DFT results

[r2SCAN] monoclinic BiGe2SbTe5(010) surface (#8), 9.1 Å film (remark: doubtful: the cell's symmetry or starting geometry may have kept it from a lower structure): electron affinity = 4.48 eV
[PBE] trigonal NbSi2 (niobium disilicide) (#151), Ta replacing Nb, 1 in 9: density of states within about 0.4 eV of the Fermi level = 0.325 states/eV per atom
[MACE-MPA-0 (machine-learned potential)] hexagonal Cl2ITl3(11-20) surface (#187), 9.2 Å film: surface energy = 0.10 J/m²
[PBEsol] orthorhombic GeSi5W3(010) surface (#42), 6.8 Å film: surface energy = 2.58 J/m²
[PBEsol] SrTiSi2 (Pmc21), neutral Sr vacancy, 32-atom cell: mean outward shift of the defect site's first shell of neighbours = -0.088 Å, largest shift of a host atom = 0.409 Å
[revPBE+D3(BJ)] wurtzite gallium phosphide (#186), neutral H at an interstitial site, 36-atom cell, Ga-rich (remark: doubtful: it includes the strain energy of another functional's geometry): formation energy = 1.82 eV
[PW91] monoclinic HfO4V(010) surface (#7), 9.9 Å film (remark: doubtful: it includes the strain energy of another functional's geometry): surface energy = 1.32 J/m²
[PBEsol] orthorhombic AsNbPTa(100) surface (#44), 5.0 Å film: mean distance to the nearest neighbour = 2.474 Å, distance between the film's outermost nuclei = 3.697 Å, shortest distance between two atoms = 2.359 Å